Relaxed structures from a DFT study of the ligand transfer F* + Al(CH3)2(OCH3) → OCH3* + AlF(CH3)2, which hands OCH3 to a top Zr atom (originally bonded to 6 F) on β-ZrF4(100)

They can include metastable forms and reference structures, such as a clean host or a free molecule. Learned potentials proposed many of the starting structures, and made any amorphous part.

A slab (AlC3F128H9OZr32), relaxed in r2SCAN+rVV10 with the first 54 atoms held:
174
Lattice="12.5928 0 0 3.1541 12.1914 0 0 0 30" pbc="T T F"
F 8.293 0.229 6.013
F 3.203 1.425 6
F 3.574 6.325 6.014
F 11.076 7.521 6
F 10.513 4.226 6.604
F 6.764 6.041 6.618
F 5.794 10.322 6.604
F 14.638 12.137 6.617
F 1.495 4.386 6.896
F 9.369 10.482 6.896
F 5.878 0.895 7.079
F 13.751 6.991 7.079
F 4.005 3.724 7.285
F 11.879 9.819 7.285
Zr 4.113 1.719 7.613
Zr 2.83 5.574 7.57
Zr 11.987 7.815 7.613
Zr 10.704 11.67 7.57
F 10.845 2.102 8.087
F 6.126 8.197 8.088
F 8.74 5.354 8.188
F 4.021 11.45 8.188
F 11.486 5.972 8.32
F 6.767 12.068 8.32
F 4.787 5.819 8.4
F 12.66 11.915 8.4
Zr 11.532 0.152 8.48
Zr 10.416 4.125 8.471
Zr 6.812 6.248 8.48
Zr 5.697 10.221 8.471
F 7.436 0.999 9.049
F 2.662 2.151 9
F 2.717 7.094 9.049
F 10.536 8.247 9.001
F 0.376 1.393 9.327
F 5.309 2.244 9.284
F 8.855 3.015 9.265
F 12.305 3.808 9.312
F 6.688 4.335 9.289
F 8.249 7.488 9.327
F 13.182 8.34 9.285
F 4.135 9.111 9.265
F 7.586 9.904 9.312
F 14.561 10.431 9.289
F 2.225 4.56 9.396
F 10.1 10.656 9.396
F 10.72 0.757 10.428
Zr 7.088 2.545 10.386
Zr 1.327 2.974 10.4
F 10.132 5.055 10.414
F 6.001 6.853 10.428
Zr 2.369 8.641 10.386
Zr 9.201 9.069 10.4
F 5.413 11.15 10.414
F 6.204 0.955 11.442
F 14.086 7.049 11.442
F 9.711 7.285 11.446
F 1.832 1.196 11.455
F 8.64 1.644 11.492
F 3.095 3.341 11.494
F 8.03 4.053 11.463
F 13.394 4.642 11.543
F 3.92 7.74 11.49
F 10.955 9.44 11.505
F 13.487 9.577 11.542
F 3.308 10.153 11.453
F 8.667 10.745 11.535
F 12.281 2.46 11.569
F 5.624 3.472 11.56
F 7.573 8.551 11.568
Zr 9.383 5.39 12.342
Zr 4.662 11.485 12.341
F 12.211 0.097 12.361
Zr 10.609 1.463 12.368
F 10.29 3.485 12.391
F 7.496 6.192 12.366
Zr 5.887 7.561 12.367
F 5.581 9.581 12.363
F 5.092 5.684 12.749
F 12.958 11.785 12.749
F 11.388 5.676 12.779
F 6.664 11.78 12.787
F 2.692 5.181 13.128
F 12.473 7.88 13.136
F 10.56 11.266 13.147
F 4.605 1.788 13.175
Zr 4.298 3.818 13.174
Zr 13.403 5.991 13.16
Zr 12.179 9.912 13.175
Zr 8.682 12.08 13.156
F 1.49 0.649 13.984
F 6.913 1.265 13.95
F 9.304 1.793 13.986
F 2.653 2.848 14.047
F 13.087 4.052 14.043
F 8.619 4.338 14.027
F 9.389 6.757 13.961
F 2.181 7.354 13.976
F 4.584 7.892 13.977
F 14.094 9.738 14.033
F 8.368 10.122 14.019
F 3.916 10.418 13.987
F 11.808 1.841 14.096
F 6.222 3.659 14.072
F 7.086 7.952 14.081
F 10.559 8.934 14.077
F 4.889 0.16 15.102
Zr 0.972 2.31 15.147
Zr 7.812 2.722 15.114
F 4.167 4.623 15.107
F 12.733 6.305 15.102
Zr 8.851 8.402 15.131
Zr 3.1 8.837 15.123
F 12.054 10.717 15.118
F 9.569 3.182 16.133
F 4.854 9.295 16.134
F 8.222 0.945 16.207
F 2.638 1.481 16.203
F 6.05 2.192 16.187
F 8.093 6.754 16.213
F 3.505 7.048 16.197
F 13.935 8.343 16.219
F 9.736 10.006 16.248
F 1.884 3.895 16.271
F 10.474 7.569 16.254
F 15.247 10.457 16.323
F 0.284 0.692 16.362
F 12.144 3.095 16.414
F 7.357 4.217 16.526
F 7.435 9.134 16.464
Zr 4.491 1.117 17.044
Zr 3.346 5.144 17.046
Zr 12.38 7.241 17.047
Zr 11.199 11.233 17.047
F 6.714 11.459 17.148
F 11.471 5.385 17.168
F 5.397 5.73 17.216
F 4.123 3.214 17.337
F 13.241 11.782 17.262
F 14.093 6.076 17.415
F 11.948 9.306 17.358
F 9.353 12.157 17.442
Zr 10.706 3.545 17.929
Zr 7.314 5.739 17.906
Zr 6.003 9.593 17.948
Zr 15.157 11.793 17.943
F 9.238 5.181 18.219
F 4.474 11.119 18.247
F 11.541 1.584 18.282
F 7.046 7.656 18.459
F 4.589 8.477 18.586
F 9.193 2.639 18.682
F 14.629 9.9 18.747
F 4.275 1.138 18.91
F 3.443 5.193 18.92
F 12.234 7.245 18.923
F 11.301 11.324 18.923
F 11.665 3.987 19.502
F 6.811 4.934 19.527
F 6.86 10.148 19.535
O 14.925 11.89 19.993
H 12.194 9.328 20.579
Al 14.618 10.12 20.565
H 12.529 1.513 20.678
C 11.744 0.8 20.919
H 10.773 1.291 20.865
H 4.558 9.94 21.069
H 3.762 8.387 21.264
C 12.83 9.883 21.273
C 3.639 9.463 21.419
H 12.318 10.83 21.465
H 11.908 0.411 21.925
H 12.846 9.323 22.212
H 3.591 9.615 22.502

A slab (AlC3F128H9OZr32), relaxed in r2SCAN+rVV10 with the first 54 atoms held:
174
Lattice="12.5928 0 0 3.1541 12.1914 0 0 0 30" pbc="T T F"
F 8.293 0.229 6.013
F 3.203 1.425 6
F 3.574 6.325 6.014
F 11.076 7.521 6
F 10.513 4.226 6.604
F 6.764 6.041 6.618
F 5.794 10.322 6.604
F 14.638 12.137 6.617
F 1.495 4.386 6.896
F 9.369 10.482 6.896
F 5.878 0.895 7.079
F 13.751 6.991 7.079
F 4.005 3.724 7.285
F 11.879 9.819 7.285
Zr 4.113 1.719 7.613
Zr 2.83 5.574 7.57
Zr 11.987 7.815 7.613
Zr 10.704 11.67 7.57
F 10.845 2.102 8.087
F 6.126 8.197 8.088
F 8.74 5.354 8.188
F 4.021 11.45 8.188
F 11.486 5.972 8.32
F 6.767 12.068 8.32
F 4.787 5.819 8.4
F 12.66 11.915 8.4
Zr 11.532 0.152 8.48
Zr 10.416 4.125 8.471
Zr 6.812 6.248 8.48
Zr 5.697 10.221 8.471
F 7.436 0.999 9.049
F 2.662 2.151 9
F 2.717 7.094 9.049
F 10.536 8.247 9.001
F 0.376 1.393 9.327
F 5.309 2.244 9.284
F 8.855 3.015 9.265
F 12.305 3.808 9.312
F 6.688 4.335 9.289
F 8.249 7.488 9.327
F 13.182 8.34 9.285
F 4.135 9.111 9.265
F 7.586 9.904 9.312
F 14.561 10.431 9.289
F 2.225 4.56 9.396
F 10.1 10.656 9.396
F 10.72 0.757 10.428
Zr 7.088 2.545 10.386
Zr 1.327 2.974 10.4
F 10.132 5.055 10.414
F 6.001 6.853 10.428
Zr 2.369 8.641 10.386
Zr 9.201 9.069 10.4
F 5.413 11.15 10.414
F 6.204 0.956 11.444
F 14.087 7.048 11.441
F 9.711 7.284 11.445
F 1.832 1.196 11.455
F 8.64 1.644 11.491
F 3.095 3.341 11.495
F 8.029 4.054 11.462
F 13.394 4.641 11.543
F 3.921 7.74 11.489
F 10.954 9.439 11.506
F 13.488 9.576 11.543
F 3.308 10.154 11.452
F 8.667 10.745 11.535
F 12.281 2.461 11.568
F 5.623 3.471 11.56
F 7.572 8.551 11.568
Zr 9.383 5.39 12.341
Zr 4.662 11.485 12.341
F 12.211 0.098 12.362
Zr 10.609 1.463 12.368
F 10.29 3.485 12.39
F 7.496 6.192 12.367
Zr 5.887 7.561 12.368
F 5.58 9.582 12.366
F 5.091 5.684 12.748
F 12.958 11.785 12.746
F 11.388 5.675 12.779
F 6.665 11.781 12.787
F 2.692 5.181 13.13
F 12.473 7.88 13.131
F 10.559 11.264 13.144
F 4.606 1.788 13.178
Zr 4.298 3.818 13.175
Zr 13.402 5.991 13.16
Zr 12.18 9.912 13.175
Zr 8.682 12.08 13.157
F 1.489 0.648 13.986
F 6.915 1.262 13.953
F 9.305 1.793 13.985
F 2.651 2.847 14.046
F 13.086 4.054 14.047
F 8.62 4.34 14.026
F 9.39 6.759 13.961
F 2.18 7.356 13.975
F 4.583 7.89 13.975
F 14.09 9.738 14.039
F 8.371 10.119 14.017
F 3.91 10.419 13.986
F 11.809 1.843 14.097
F 6.225 3.66 14.07
F 7.086 7.953 14.082
F 10.567 8.934 14.086
F 4.887 0.156 15.103
Zr 0.973 2.31 15.148
Zr 7.814 2.724 15.113
F 4.168 4.622 15.107
F 12.729 6.308 15.101
Zr 8.851 8.401 15.132
Zr 3.101 8.836 15.123
F 12.054 10.73 15.115
F 9.574 3.187 16.127
F 4.86 9.297 16.122
F 8.224 0.952 16.213
F 2.638 1.477 16.205
F 6.048 2.193 16.183
F 8.088 6.752 16.21
F 3.508 7.045 16.193
F 13.939 8.337 16.22
F 9.734 10.009 16.247
F 1.884 3.894 16.272
F 10.467 7.567 16.263
F 15.247 10.449 16.336
F 0.284 0.69 16.366
F 12.146 3.094 16.418
F 7.358 4.213 16.528
F 7.438 9.133 16.468
Zr 4.493 1.119 17.045
Zr 3.347 5.144 17.046
Zr 12.38 7.242 17.047
Zr 11.199 11.235 17.043
F 11.476 5.385 17.172
F 5.399 5.729 17.214
F 6.721 11.458 17.157
F 4.123 3.215 17.34
F 11.949 9.307 17.34
F 13.24 11.785 17.268
F 14.092 6.072 17.413
F 9.357 12.163 17.442
Zr 10.703 3.546 17.928
Zr 7.315 5.737 17.907
Zr 6 9.588 17.947
Zr 15.157 11.795 17.948
F 9.241 5.187 18.217
F 4.474 11.11 18.235
F 11.529 1.583 18.285
F 7.047 7.655 18.461
F 4.58 8.467 18.563
F 9.182 2.646 18.673
F 14.594 9.921 18.768
F 4.284 1.149 18.911
F 3.45 5.205 18.92
F 12.238 7.258 18.923
F 11.294 11.305 18.92
F 11.659 3.984 19.503
F 6.813 4.926 19.525
F 6.833 10.138 19.547
O 14.994 11.9 20.005
H 12.652 1.531 20.602
Al 14.623 10.146 20.587
H 12.257 9.241 20.787
C 11.902 0.812 20.925
H 10.927 1.298 20.969
H 4.552 9.873 21.101
H 3.72 8.33 21.168
C 12.84 9.99 21.33
H 12.265 10.918 21.284
C 3.619 9.393 21.405
H 12.174 0.429 21.909
H 12.872 9.67 22.375
H 3.562 9.463 22.497

A slab (AlC3F128H9OZr32), relaxed in r2SCAN+rVV10 with the first 54 atoms held:
174
Lattice="12.5928 0 0 3.1541 12.1914 0 0 0 30" pbc="T T F"
F 8.293 0.229 6.013
F 3.203 1.425 6
F 3.574 6.325 6.014
F 11.076 7.521 6
F 10.513 4.226 6.604
F 6.764 6.041 6.618
F 5.794 10.322 6.604
F 14.638 12.137 6.617
F 1.495 4.386 6.896
F 9.369 10.482 6.896
F 5.878 0.895 7.079
F 13.751 6.991 7.079
F 4.005 3.724 7.285
F 11.879 9.819 7.285
Zr 4.113 1.719 7.613
Zr 2.83 5.574 7.57
Zr 11.987 7.815 7.613
Zr 10.704 11.67 7.57
F 10.845 2.102 8.087
F 6.126 8.197 8.088
F 8.74 5.354 8.188
F 4.021 11.45 8.188
F 11.486 5.972 8.32
F 6.767 12.068 8.32
F 4.787 5.819 8.4
F 12.66 11.915 8.4
Zr 11.532 0.152 8.48
Zr 10.416 4.125 8.471
Zr 6.812 6.248 8.48
Zr 5.697 10.221 8.471
F 7.436 0.999 9.049
F 2.662 2.151 9
F 2.717 7.094 9.049
F 10.536 8.247 9.001
F 0.376 1.393 9.327
F 5.309 2.244 9.284
F 8.855 3.015 9.265
F 12.305 3.808 9.312
F 6.688 4.335 9.289
F 8.249 7.488 9.327
F 13.182 8.34 9.285
F 4.135 9.111 9.265
F 7.586 9.904 9.312
F 14.561 10.431 9.289
F 2.225 4.56 9.396
F 10.1 10.656 9.396
F 10.72 0.757 10.428
Zr 7.088 2.545 10.386
Zr 1.327 2.974 10.4
F 10.132 5.055 10.414
F 6.001 6.853 10.428
Zr 2.369 8.641 10.386
Zr 9.201 9.069 10.4
F 5.413 11.15 10.414
F 6.205 0.956 11.444
F 14.088 7.047 11.442
F 9.71 7.285 11.445
F 1.832 1.196 11.456
F 8.64 1.644 11.491
F 3.094 3.341 11.495
F 8.029 4.054 11.46
F 13.395 4.641 11.545
F 3.921 7.741 11.488
F 10.954 9.438 11.506
F 13.489 9.576 11.544
F 3.308 10.155 11.452
F 8.665 10.746 11.534
F 12.281 2.461 11.569
F 5.623 3.471 11.56
F 7.571 8.552 11.567
Zr 9.383 5.39 12.341
Zr 4.662 11.485 12.342
F 12.211 0.098 12.362
Zr 10.609 1.463 12.368
F 10.289 3.485 12.39
F 7.496 6.193 12.366
Zr 5.887 7.56 12.367
F 5.58 9.582 12.368
F 5.091 5.683 12.748
F 12.959 11.784 12.744
F 11.389 5.675 12.778
F 6.664 11.781 12.789
F 2.691 5.179 13.135
F 12.473 7.88 13.13
F 10.559 11.264 13.141
F 4.605 1.787 13.176
Zr 4.297 3.816 13.175
Zr 13.402 5.991 13.161
Zr 12.18 9.913 13.175
Zr 8.682 12.079 13.156
F 1.487 0.646 13.989
F 6.914 1.26 13.955
F 9.302 1.79 13.983
F 2.651 2.844 14.047
F 8.617 4.34 14.023
F 9.392 6.759 13.96
F 2.179 7.357 13.975
F 4.58 7.889 13.972
F 14.089 9.738 14.044
F 8.374 10.119 14.016
F 3.905 10.42 13.986
F 11.808 1.842 14.1
F 6.224 3.658 14.068
F 13.085 4.052 14.05
F 7.087 7.953 14.081
F 10.57 8.934 14.089
F 4.887 0.158 15.102
Zr 7.814 2.723 15.113
F 4.169 4.614 15.11
F 12.726 6.308 15.101
Zr 8.854 8.399 15.132
Zr 3.101 8.836 15.124
F 12.054 10.738 15.111
Zr 0.971 2.309 15.15
F 9.583 3.196 16.109
F 4.87 9.298 16.107
F 8.225 0.957 16.215
F 2.636 1.477 16.207
F 6.042 2.197 16.181
F 8.087 6.75 16.207
F 3.511 7.044 16.191
F 13.943 8.333 16.222
F 9.736 10.013 16.244
F 1.886 3.893 16.272
F 10.466 7.563 16.265
F 0.278 0.688 16.371
F 12.149 3.087 16.429
F 15.251 10.438 16.353
F 7.366 4.209 16.531
F 7.444 9.13 16.465
Zr 4.492 1.116 17.044
Zr 3.348 5.145 17.047
Zr 12.381 7.241 17.048
Zr 11.201 11.236 17.042
F 6.73 11.452 17.147
F 11.479 5.382 17.18
F 5.402 5.722 17.205
F 4.119 3.214 17.349
F 11.953 9.305 17.327
F 13.238 11.79 17.273
F 14.093 6.072 17.415
F 9.359 12.167 17.442
Zr 10.691 3.544 17.925
Zr 7.314 5.737 17.905
Zr 5.998 9.586 17.934
Zr 15.159 11.798 17.957
F 9.242 5.195 18.219
F 4.481 11.11 18.213
F 11.513 1.579 18.299
F 7.036 7.654 18.457
F 4.567 8.471 18.538
F 9.152 2.651 18.635
F 14.54 9.951 18.79
F 4.266 1.132 18.91
F 3.457 5.225 18.92
F 12.246 7.267 18.925
F 11.284 11.28 18.92
F 11.633 3.972 19.513
F 6.812 4.929 19.524
F 6.819 10.138 19.542
O 15.13 11.89 20.019
H 12.163 1.691 20.577
Al 14.662 10.158 20.607
C 12.418 0.701 20.949
H 12.304 9.305 20.99
H 4.582 9.68 21.032
H 0.904 0.614 21.087
H 3.62 8.222 21.199
H 12.322 11.038 21.234
C 3.623 9.299 21.388
C 12.897 10.126 21.405
H 11.915 0.537 21.903
H 3.613 9.422 22.477
H 12.949 9.96 22.485

A slab (CF127H3OZr32), relaxed in r2SCAN+rVV10 with the first 54 atoms held:
164
Lattice="12.5928 0 0 3.1541 12.1914 0 0 0 30" pbc="T T F"
F 8.293 0.229 6.013
F 3.203 1.425 6
F 3.574 6.325 6.014
F 11.076 7.521 6
F 10.513 4.226 6.604
F 6.764 6.041 6.618
F 5.794 10.322 6.604
F 14.638 12.137 6.618
F 1.495 4.386 6.896
F 9.369 10.482 6.896
F 5.878 0.895 7.079
F 13.751 6.991 7.079
F 4.005 3.724 7.285
F 11.879 9.819 7.285
Zr 4.113 1.719 7.613
Zr 2.83 5.574 7.57
Zr 11.987 7.815 7.613
Zr 10.704 11.67 7.57
F 10.845 2.102 8.087
F 6.126 8.197 8.088
F 8.74 5.354 8.188
F 4.021 11.45 8.188
F 11.486 5.972 8.32
F 6.767 12.068 8.32
F 4.787 5.819 8.4
F 12.66 11.915 8.4
Zr 11.532 0.152 8.48
Zr 10.416 4.125 8.471
Zr 6.812 6.248 8.48
Zr 5.697 10.221 8.471
F 7.436 0.999 9.049
F 2.662 2.151 9
F 2.717 7.094 9.049
F 10.536 8.247 9.001
F 0.376 1.393 9.327
F 5.309 2.244 9.284
F 8.855 3.015 9.265
F 12.305 3.808 9.312
F 6.688 4.335 9.289
F 8.249 7.488 9.327
F 13.182 8.34 9.285
F 4.135 9.111 9.265
F 7.586 9.904 9.312
F 14.561 10.431 9.289
F 2.225 4.56 9.396
F 10.1 10.656 9.396
F 10.72 0.757 10.428
Zr 7.088 2.545 10.386
Zr 1.327 2.974 10.4
F 10.132 5.055 10.414
F 6.001 6.853 10.428
Zr 2.369 8.641 10.386
Zr 9.201 9.069 10.4
F 5.413 11.15 10.414
F 6.2 0.952 11.432
F 1.83 1.191 11.447
F 14.087 7.05 11.444
F 9.706 7.289 11.446
F 8.638 1.644 11.492
F 3.092 3.336 11.495
F 8.028 4.057 11.461
F 13.388 4.642 11.541
F 3.922 7.742 11.491
F 10.96 9.438 11.504
F 13.492 9.576 11.548
F 3.309 10.151 11.462
F 8.674 10.739 11.538
F 12.28 2.46 11.563
F 5.623 3.47 11.561
F 7.563 8.555 11.565
Zr 9.382 5.394 12.342
Zr 4.663 11.485 12.345
F 12.212 0.096 12.368
Zr 10.608 1.466 12.367
F 10.289 3.49 12.385
F 7.492 6.194 12.369
Zr 5.888 7.56 12.368
F 5.573 9.582 12.387
F 5.087 5.686 12.744
F 12.962 11.784 12.749
F 11.385 5.685 12.772
F 6.672 11.777 12.777
F 2.688 5.176 13.119
F 12.481 7.882 13.143
F 10.563 11.272 13.144
F 4.602 1.788 13.169
Zr 4.296 3.818 13.176
Zr 13.398 5.985 13.159
Zr 12.18 9.912 13.174
Zr 8.686 12.087 13.152
F 6.916 1.288 13.926
F 1.511 0.657 13.962
F 9.31 1.8 13.983
F 13.085 4.053 14.05
F 8.619 4.346 14.022
F 9.382 6.765 13.966
F 2.184 7.338 13.984
F 4.579 7.88 13.982
F 8.367 10.131 14.025
F 3.908 10.425 14.024
F 11.811 1.866 14.076
F 2.66 2.849 14.056
F 6.216 3.674 14.072
F 7.084 7.958 14.086
F 10.558 8.936 14.076
F 14.101 9.736 14.059
F 4.909 0.17 15.1
Zr 0.972 2.3 15.145
Zr 7.816 2.734 15.109
F 4.152 4.628 15.109
F 12.71 6.29 15.094
Zr 8.848 8.417 15.139
Zr 3.102 8.815 15.126
F 12.053 10.72 15.101
F 9.571 3.202 16.131
F 4.872 9.259 16.136
F 0.243 0.673 16.233
F 8.201 0.96 16.179
F 2.634 1.465 16.217
F 6.043 2.207 16.177
F 8.103 6.764 16.236
F 3.503 7.043 16.225
F 13.92 8.293 16.201
F 9.758 10.022 16.248
F 1.87 3.881 16.276
F 10.467 7.578 16.262
F 12.145 3.04 16.474
F 7.347 4.225 16.517
F 7.45 9.141 16.482
F 15.247 10.317 16.49
Zr 4.507 1.117 17.045
Zr 12.361 7.216 17.039
Zr 11.238 11.25 17.034
Zr 3.331 5.128 17.052
F 6.759 11.453 17.128
F 13.271 11.863 17.11
F 11.447 5.365 17.165
F 5.382 5.694 17.214
F 4.112 3.206 17.346
F 11.986 9.312 17.336
F 14.072 6.052 17.42
F 9.391 12.173 17.459
Zr 7.299 5.739 17.901
Zr 15.162 11.814 17.922
Zr 10.706 3.506 17.958
Zr 5.985 9.641 17.953
F 9.205 5.12 18.231
F 4.529 11.248 18.213
F 6.911 7.65 18.426
F 11.654 1.561 18.471
F 9.208 2.521 18.624
F 4.493 8.679 18.677
F 4.289 1.125 18.91
F 3.438 5.209 18.924
F 12.218 7.26 18.918
F 11.409 11.314 18.908
O 14.579 10.848 19.402
F 11.574 4.064 19.536
F 6.803 4.979 19.546
F 6.924 10.133 19.512
H 13.155 9.597 20.173
C 14.149 9.97 20.422
H 14.854 9.142 20.496
H 14.109 10.512 21.367

A slab (AlC3F128H9OZr32), relaxed in r2SCAN+rVV10 with the first 54 atoms held:
174
Lattice="12.5928 0 0 3.1541 12.1914 0 0 0 30" pbc="T T F"
F 8.293 0.229 6.013
F 3.203 1.425 6
F 3.574 6.325 6.014
F 11.076 7.521 6
F 10.513 4.226 6.604
F 6.764 6.041 6.618
F 5.794 10.322 6.604
F 14.638 12.137 6.618
F 1.495 4.386 6.896
F 9.369 10.482 6.896
F 5.878 0.895 7.079
F 13.751 6.991 7.079
F 4.005 3.724 7.285
F 11.879 9.819 7.285
Zr 4.113 1.719 7.613
Zr 2.83 5.574 7.57
Zr 11.987 7.815 7.613
Zr 10.704 11.67 7.57
F 10.845 2.102 8.087
F 6.126 8.197 8.088
F 8.74 5.354 8.188
F 4.021 11.45 8.188
F 11.486 5.972 8.32
F 6.767 12.068 8.32
F 4.787 5.819 8.4
F 12.66 11.915 8.4
Zr 11.532 0.152 8.48
Zr 10.416 4.125 8.471
Zr 6.812 6.248 8.48
Zr 5.697 10.221 8.471
F 7.436 0.999 9.049
F 2.662 2.151 9
F 2.717 7.094 9.049
F 10.536 8.247 9.001
F 0.376 1.393 9.327
F 5.309 2.244 9.284
F 8.855 3.015 9.265
F 12.305 3.808 9.312
F 6.688 4.335 9.289
F 8.249 7.488 9.327
F 13.182 8.34 9.285
F 4.135 9.111 9.265
F 7.586 9.904 9.312
F 14.561 10.431 9.289
F 2.225 4.56 9.396
F 10.1 10.656 9.396
F 10.72 0.757 10.428
Zr 7.088 2.545 10.386
Zr 1.327 2.974 10.4
F 10.132 5.055 10.414
F 6.001 6.853 10.428
Zr 2.369 8.641 10.386
Zr 9.201 9.069 10.4
F 5.413 11.15 10.414
F 6.2 0.956 11.437
F 1.833 1.197 11.444
F 9.706 7.28 11.448
F 8.637 1.645 11.507
F 3.095 3.343 11.494
F 5.618 3.472 11.549
F 8.026 4.051 11.48
F 14.087 7.055 11.452
F 3.924 7.737 11.479
F 10.962 9.428 11.491
F 13.492 9.585 11.544
F 3.309 10.147 11.464
F 8.664 10.74 11.532
F 12.276 2.463 11.555
F 13.401 4.643 11.551
F 7.568 8.549 11.563
Zr 9.386 5.392 12.347
Zr 4.663 11.488 12.342
F 12.211 0.096 12.356
Zr 10.612 1.466 12.368
F 10.287 3.488 12.384
F 7.497 6.188 12.383
Zr 5.887 7.563 12.366
F 5.578 9.586 12.375
F 5.098 5.682 12.748
F 11.39 5.681 12.778
F 6.671 11.785 12.77
F 12.959 11.796 12.768
F 2.701 5.194 13.132
F 12.479 7.882 13.146
F 10.558 11.263 13.112
F 4.614 1.792 13.183
Zr 4.296 3.82 13.168
Zr 13.404 5.992 13.173
Zr 12.179 9.909 13.163
Zr 8.68 12.077 13.151
F 6.931 1.26 13.934
F 1.511 0.665 13.953
F 9.331 1.822 14.027
F 2.655 2.86 14.039
F 6.248 3.658 14.035
F 9.39 6.751 13.964
F 2.162 7.354 14.004
F 4.564 7.885 13.953
F 8.373 10.13 14.022
F 3.921 10.437 14.018
F 11.822 1.876 14.054
F 13.092 4.078 14.052
F 8.674 4.326 14.082
F 7.086 7.977 14.073
F 10.547 8.918 14.051
F 14.101 9.752 14.054
F 4.9 0.158 15.096
Zr 0.976 2.313 15.145
Zr 7.792 2.715 15.098
F 4.186 4.599 15.112
F 12.697 6.303 15.13
Zr 8.857 8.41 15.132
Zr 3.114 8.844 15.134
F 12.012 10.685 15.079
F 4.912 9.213 16.098
F 0.247 0.708 16.229
F 8.211 0.95 16.199
F 2.644 1.481 16.203
F 6.03 2.193 16.165
F 8.058 6.76 16.16
F 3.492 7.035 16.179
F 13.926 8.35 16.225
F 9.771 9.982 16.249
F 1.879 3.897 16.278
F 10.482 7.522 16.274
F 9.487 3.114 16.36
F 12.129 3.09 16.398
F 7.309 4.23 16.466
F 7.467 9.14 16.485
F 2.722 10.346 16.48
Zr 3.345 5.14 17.044
Zr 11.247 11.235 17.031
F 13.278 11.643 17.046
Zr 4.495 1.099 17.053
Zr 12.401 7.263 17.058
F 5.387 5.755 17.185
F 6.732 11.458 17.154
F 11.582 5.363 17.349
F 4.115 3.212 17.369
F 14.108 6.089 17.421
F 11.944 9.292 17.387
F 9.382 12.15 17.424
Zr 10.712 3.588 17.943
Zr 7.295 5.754 17.854
Zr 15.179 11.884 17.942
F 9.247 5.224 18.018
Zr 5.989 9.579 17.95
F 10.946 1.532 18.074
F 4.478 10.986 18.177
F 7.081 7.639 18.471
F 4.616 8.407 18.604
F 4.361 1.123 18.924
F 3.484 5.269 18.912
F 12.299 7.292 18.947
F 11.406 11.393 18.904
F 0.663 1.079 18.99
F 12.389 3.542 19.162
F 6.903 4.83 19.442
O 14.537 10.97 19.433
F 9.692 3.262 19.502
F 6.878 10.116 19.528
H 3.002 2.985 19.989
H 13.082 9.782 20.245
Al 13.126 2.303 20.302
C 14.05 10.207 20.513
H 14.759 9.406 20.734
C 2.288 2.924 20.811
H 10.835 1.318 20.973
H 2.246 3.918 21.267
H 13.936 10.854 21.383
C 11.721 1.691 21.494
H 2.728 2.251 21.553
H 12.088 0.888 22.14
H 11.375 2.489 22.158
